DFT results

Compound & Space group & Functional & Result \\
\hline
NH4H2PO2 & Cmme, #67 & r2SCAN+rVV10 & effective electron mass in the a direction 0.35 m_0; me* along b 2.6 m_0; electron effective mass along [001] 3.5 m_0 \\
La4Bi2S9 & Pnma & r2SCAN+rVV10 & me* along b 0.52 m_0; electron effective mass along [001] 0.89 m_0; effective electron mass in the a direction 1.3 m_0 \\
PbCrVO5 & C2/c & r2SCAN+U & me* along b 1.0 m_0; electron effective mass in a direction tilted 2 degrees from the c axis 2.2 m_0; electron effective mass m* along a direction tilted 2° from the reciprocal axis a* 4.0 m_0 \\
orthorhombic bismuth manganite & - & r2SCAN+U & me* along b 0.71 m_0; electron effective mass along [001] 5.2 m_0; effective electron mass in the a direction 5.9 m_0 \\
K3AgGe4 & Pmmn, #59 & DFT (r2SCAN) & electron effective mass along [001] 0.46 m_0; effective electron mass in the a direction 0.60 m_0; me* along b 0.68 m_0 \\
Rb2MgPu2S6 & C2/m & r2SCAN+rVV10 & me* along b 7.7 m_0; effective electron mass in the a direction 11 m_0 \\
Bi2Ti2O7 (bismuth pyrotitanate) & Ima2, #46 & DFT (r2SCAN) & effective electron mass in the a direction 3.4 m_0; me* along b 5.6 m_0; electron effective mass along [001] 7.6 m_0 \\
PbAlCl5 & C2/c, #15 & r2SCAN+rVV10 & electron effective mass along [001] 0.40 m_0; me* along b 2.5 m_0; electron effective mass perpendicular to the bc plane 3.1 m_0 \\
Ba2Sr3CaMg2Si4O16 & Pm, #6 & DFT (r2SCAN) & me* along b 0.40 m_0; electron effective mass along [001] 0.41 m_0; effective electron mass in the a direction 0.53 m_0 \\
La3CrN5 & I4/mcm & DFT (r2SCAN) & in-plane (ab) electron effective mass 0.80 m_0; electron effective mass along [001] 2.8 m_0 \\
C26H28N4O10 & P-1, #2 & r2SCAN+rVV10 & effective electron mass in the a direction 1.4 m_0 \\
β-FeP4 & C2/c & DFT (r2SCAN) & electron effective mass m* along a direction tilted 5° from the reciprocal axis a* 0.77 m_0; me* along b 1.0 m_0; electron effective mass in a direction tilted 5 degrees from the c axis 1.2 m_0 \\
ordered Rb0.5K0.5Te & P-62m, #189 & r2SCAN+rVV10 & in-plane (ab) electron effective mass 15 m_0; electron effective mass along [001] 0.10 m_0 \\
K2NdErSe4 & P2/m, #10 & r2SCAN+rVV10 & me* along b 0.44 m_0; effective mass mn* for electrons 6° away from the a axis 0.53 m_0; electron m* at 6° relative to the a–b plane normal 0.79 m_0 \\
InAlSe2 & Cm & r2SCAN+rVV10 & electron effective mass m* along a direction tilted 3° from the reciprocal axis a* 0.40 m_0; me* along b 0.49 m_0; electron effective mass in a direction tilted 3 degrees from the c axis 1.3 m_0 \\
TlIrIO6 & P312, #149 & DFT (r2SCAN) & in-plane (ab) electron effective mass 3.9 m_0 \\
CsTbCdSe3 & Cmcm & r2SCAN+rVV10 & effective electron mass in the a direction 0.28 m_0; electron effective mass along [001] 1.1 m_0; me* along b 1.2 m_0 \\
KInTi2O6 & C2/c, #15 & DFT (r2SCAN) & me* along b 2.7 m_0; electron effective mass in a direction tilted 4 degrees from the c axis 3.0 m_0; electron effective mass m* along a direction tilted 4° from the reciprocal axis a* 20 m_0 \\
Ra3Ti2S7 & I4/mmm & r2SCAN+rVV10 & in-plane (ab) electron effective mass 0.17 m_0 \\
SrZnHf2N4 & Cmcm & DFT (r2SCAN) & effective electron mass in the a direction 0.29 m_0; me* along b 0.86 m_0; electron effective mass along [001] 1.4 m_0 \\
La7VO7Se5 & Cmcm, #63 & DFT (r2SCAN) & effective electron mass in the a direction 8.2 m_0; me* along b 11 m_0 \\
Na2CeNp2S6 & C2/m, #12 & r2SCAN+rVV10 & effective electron mass in the a direction 1.0 m_0; me* along b 1.1 m_0; effective electron mass along c* 31 m_0 \\
LiCaVO4 & Cmcm & DFT (r2SCAN) & effective electron mass in the a direction 2.1 m_0; me* along b 3.4 m_0; electron effective mass along [001] 12 m_0 \\
RbPbSbBr6 & P312, #149 & r2SCAN+rVV10 & in-plane (ab) electron effective mass 0.63 m_0; electron effective mass along [001] 1.2 m_0 \\